{"formula": "monoclinic Zn4S3Te", "sg": "Pm", "xc": "Stillinger-Weber (force field)", "frequency of the lowest Γ-point optical mode (negative values denote imaginary frequencies) [1/cm]": 80.57}
{"formula": "rhombohedral Mg3Y2O6", "sg": "R3m", "xc": "MACE-MPA-0 (machine-learned potential)", "frequency of the lowest Γ-point optical mode (negative values denote imaginary frequencies) [1/cm]": 63.90}
{"formula": "tetragonal Ag12CuIn3", "sg": "P4/mmm", "xc": "PET-OMAD-S (machine-learned potential)", "frequency of the lowest Γ-point optical mode (negative values denote imaginary frequencies) [1/cm]": 38.46}
{"formula": "tetragonal Ti2WHf3", "sg": "P4/mmm", "xc": "DFT-PBEsol", "frequency of the lowest Γ-point optical mode (negative values denote imaginary frequencies) [1/cm]": 59.64}
{"formula": "cubic AgAuSn", "sg": "F-43m", "xc": "PET-OMat-S (machine-learned potential)", "frequency of the lowest Γ-point optical mode (negative values denote imaginary frequencies) [1/cm]": 93.02}
{"formula": "trigonal Ru3Al2Co7", "sg": "P3m1", "xc": "PET-OMat-S (machine-learned potential)", "frequency of the lowest Γ-point optical mode (negative values denote imaginary frequencies) [1/cm]": 41.14}
{"formula": "monoclinic Cu3AsSSe3", "sg": "Cm", "xc": "PET-OMat-S (machine-learned potential)", "frequency of the lowest Γ-point optical mode (negative values denote imaginary frequencies) [1/cm]": 65.85}
{"formula": "tetragonal Mn2RuGa", "sg": "P4/mmm", "xc": "DFT-PBEsol", "remark": "not the ground state", "frequency of the lowest Γ-point optical mode (negative values denote imaginary frequencies) [1/cm]": 114.0}
{"formula": "rhombohedral TiRuO3", "sg": "R3c", "xc": "PET-OMat-S (machine-learned potential)", "frequency of the lowest Γ-point optical mode (negative values denote imaginary frequencies) [1/cm]": 108.4}
{"formula": "orthorhombic Ni6Cu2Zn", "sg": "Fmmm", "xc": "DFT-PBEsol", "frequency of the lowest Γ-point optical mode (negative values denote imaginary frequencies) [1/cm]": 165.2}
{"formula": "tetragonal SrTeSe2", "sg": "P4mm", "xc": "DFT-PBEsol", "frequency of the lowest Γ-point optical mode (negative values denote imaginary frequencies) [1/cm]": 43.65}
{"formula": "cubic LiMn3C", "sg": "Pm-3m", "xc": "SevenNet-l3i5 (machine-learned potential)", "frequency of the lowest Γ-point optical mode (negative values denote imaginary frequencies) [1/cm]": 173.3}
{"formula": "HfPdCoGa", "sg": "F-43m", "xc": "DFT-PBEsol", "frequency of the lowest Γ-point optical mode (negative values denote imaginary frequencies) [1/cm]": 117.0}
{"formula": "tetragonal Rb2CdGeSe4", "sg": "I-4", "xc": "PET-MAD-S 1.6 (machine-learned potential)", "frequency of the lowest Γ-point optical mode (negative values denote imaginary frequencies) [1/cm]": 36.90}
{"formula": "orthorhombic Cs2PbClI3", "sg": "Immm", "xc": "DFT-PBEsol", "frequency of the lowest Γ-point optical mode (negative values denote imaginary frequencies) [1/cm]": -27.60}
{"formula": "cubic LuCu6N8", "sg": "Fm-3m", "xc": "SevenNet-l3i5 (machine-learned potential)", "frequency of the lowest Γ-point optical mode (negative values denote imaginary frequencies) [1/cm]": 70.26}
{"formula": "trigonal HfTa3Si2C6", "sg": "P3m1", "xc": "PET-OMAD-S (machine-learned potential)", "frequency of the lowest Γ-point optical mode (negative values denote imaginary frequencies) [1/cm]": 42.04}
{"formula": "monoclinic K2H2Te", "sg": "C2/c", "xc": "PET-OMat-S (machine-learned potential)", "frequency of the lowest Γ-point optical mode (negative values denote imaginary frequencies) [1/cm]": 45.27}
{"formula": "Ba2CaNb3O9", "sg": "P-3m1", "xc": "MACE-MPA-0 (machine-learned potential)", "frequency of the lowest Γ-point optical mode (negative values denote imaginary frequencies) [1/cm]": -110.2}
{"formula": "tetragonal Ti2CrIr2NiGa2", "sg": "P-4m2", "xc": "DFT-r2SCAN", "remark": "doubtful", "frequency of the lowest Γ-point optical mode (negative values denote imaginary frequencies) [1/cm]": 93.82}
{"formula": "trigonal Nb4Mo3Ni2", "sg": "P-3m1", "xc": "DFT-PBEsol", "frequency of the lowest Γ-point optical mode (negative values denote imaginary frequencies) [1/cm]": 87.69}
{"formula": "AgAu3Ga4O8", "sg": "R-3m", "xc": "DFT-PBEsol", "frequency of the lowest Γ-point optical mode (negative values denote imaginary frequencies) [1/cm]": 74.07}
{"formula": "Sc3Ti2N4", "sg": "R-3m", "xc": "PET-OMAD-S (machine-learned potential)", "frequency of the lowest Γ-point optical mode (negative values denote imaginary frequencies) [1/cm]": 95.10}
{"formula": "orthorhombic Ti2Ag3", "sg": "Cmcm", "xc": "EAM (force field)", "frequency of the lowest Γ-point optical mode (negative values denote imaginary frequencies) [1/cm]": 70.72}